Computed values

r²SCAN run on SrPdCu in Imma, orthorhombic finished: D_calc = 7.37 g/cm^3, ΔE vs. competing phases = 47 meV/atom, crystal binding energy relative to isolated atoms = 3.62 eV per atom, DOS(EF) = 0.26 per eV per atom
r²SCAN+rVV10 run on ZnAl4As4Se in R3m, rhombohedral finished: D_calc = 4.04 g/cm^3, ΔE vs. competing phases = 3 meV/atom, crystal binding energy relative to isolated atoms = 3.81 eV per atom
r²SCAN run on Mg2HgSe3 in Cc finished: D_calc = 4.95 g/cm^3, ΔE vs. competing phases = 14 meV/atom, crystal binding energy relative to isolated atoms = 2.97 eV per atom
r²SCAN+D4 run on Li2C2O2N8·4H2O in P-1 finished: D_calc = 1.82 g/cm^3, ΔE vs. competing phases = 319 meV/atom
r²SCAN run on Ti12ON2 in P312, trigonal finished: D_calc = 4.73 g/cm^3, crystal binding energy relative to isolated atoms = 5.54 eV per atom, DOS(EF) = 0.781 per eV per atom
r²SCANh run on Mg24Al15SbN32 in P1, triclinic, spin polarisation off finished: D_calc = 3.30 g/cm^3
r²SCAN run on Fe47CuGe16 in I4/mmm, tetragonal finished: D_calc = 8.11 g/cm^3, ΔE vs. competing phases = 6 meV/atom, crystal binding energy relative to isolated atoms = 4.52 eV per atom, DOS(EF) = 0.36 per eV per atom
r²SCAN+rVV10 run on Na2HgSe2 in I4/mmm, tetragonal finished: D_calc = 4.68 g/cm^3, ΔE vs. competing phases = 38 meV/atom, crystal binding energy relative to isolated atoms = 2.53 eV per atom
r²SCANh run on Ti15WS32 in R-3m, rhombohedral finished: D_calc = 3.39 g/cm^3
r²SCAN run on CuInSiS4 in I-4, tetragonal finished: D_calc = 3.64 g/cm^3, ΔE vs. competing phases = -7 meV/atom, crystal binding energy relative to isolated atoms = 3.95 eV per atom
r²SCAN run on Zr2TaB6 in P6/mmm, hexagonal finished: D_calc = 8.02 g/cm^3, ΔE vs. competing phases = 9 meV/atom, DOS(EF) = 0.19 per eV per atom
r²SCAN run on Ti4VN4 in I4/m finished: D_calc = 5.35 g/cm^3, ΔE vs. competing phases = 25 meV/atom, crystal binding energy relative to isolated atoms = 6.45 eV per atom, DOS(EF) = 0.35 per eV per atom